First-principles data

scalar-relativistic r2SCAN predicts that an isolated neutral O–Xe atom pair (lowest potential curve found, separated-atom asymptote set to zero) (remark: not checked against measurements) has a potential energy of interaction with the atoms 0.5 Å apart of 864.8 eV, a potential energy of interaction with the atoms 0.6 Å apart of 494.1 eV, a potential energy of interaction with the atoms 0.7 Å apart of 301.4 eV, a potential energy of interaction with the atoms 0.8 Å apart of 190.3 eV, a potential energy of interaction with the atoms 0.9 Å apart of 119.2 eV and a potential energy of interaction with the atoms 1 Å apart of 72.72 eV.
scalar-relativistic ωB97M-V gives an isolated pair of neutral Kr and Rb atoms (lowest electronic state found, relative to the separate atoms) (remark: not checked against measurements) a potential energy of interaction with the atoms 3.5 Å apart of 0.072 eV and a potential energy of interaction with the atoms 3.75 Å apart of 0.042 eV.